* Zr8ON2 in No. 12, (100) facet, outermost layer half a layer of O, subsurface Zr3N: r2SCAN meta-GGA surface energy 1.9 J/m²
* Bi3Rh in No. 62, (001) facet, outermost layer Bi, subsurface Bi and Bi: r2SCAN+rVV10 surface energy 0.4 J/m²
* Mn2FeB2 in P4/mbm, (100) surface, ending in half a plane of Fe over B: r2SCAN meta-GGA surface energy 3.0 J/m²
* Sn6SiO8 in No. 186, (11-20) facet, outermost layer 2 Sn, subsurface O: r2SCAN meta-GGA surface energy 0.2 J/m²
* RuTmGe in No. 62, (100) facet, outermost layer Tm, subsurface Ru: r2SCAN meta-GGA surface energy 1.8 J/m²
* Mg2GeO4 in No. 227, (111) facet, outermost layer half a layer of Mg, subsurface 4 O: r2SCAN meta-GGA surface energy 2.2 J/m²
* CaGaO4B in No. 37, (110) facet, outermost layer Ca, subsurface O and B: r2SCAN meta-GGA surface energy 0.7 J/m²
* InZn2Ca in No. 51, (101) facet, outermost layer half a layer of Zn, subsurface Ca: r2SCAN meta-GGA surface energy 0.9 J/m²
* Sc2GeS in R-3m, (10-11) surface, ending in half a plane of Ge over Sc: r2SCAN meta-GGA surface energy 1.5 J/m²
* CuLa4LiO8 in No. 65, (131) facet, outermost layer half a layer of O, subsurface 2 La: r2SCAN meta-GGA surface energy 1.0 J/m²
* LaGe5 in No. 71, (103) facet, outermost layer LaGe5, subsurface LaGe5: r2SCAN meta-GGA surface energy 0.6 J/m²
* GaBa3Sb3 in No. 62, (010) facet, outermost layer 2 Ba, subsurface 2 Sb: r2SCAN+rVV10 surface energy 0.4 J/m²
* SrSe2F10 in No. 15, (111) facet, outermost layer F, subsurface half a layer of F, F (out of SeF2), half a layer of F, half a layer of F, SeF (out of SeF2), half a layer of F, Se and Sr: r2SCAN+rVV10 surface energy 0.3 J/m²
* ZnBa2TeO6 in No. 225, (110) facet, outermost layer 2 O, subsurface Ba2ZnTeO2: r2SCAN meta-GGA surface energy 1.1 J/m²
* AlIrNiHf in No. 216, (110) facet, outermost layer AlIrNiHf, subsurface AlIrNiHf: r2SCAN meta-GGA surface energy 1.9 J/m²
* NbS2F2 in No. 2, (001) facet, outermost layer S, subsurface SF2: r2SCAN+rVV10 surface energy 0.1 J/m²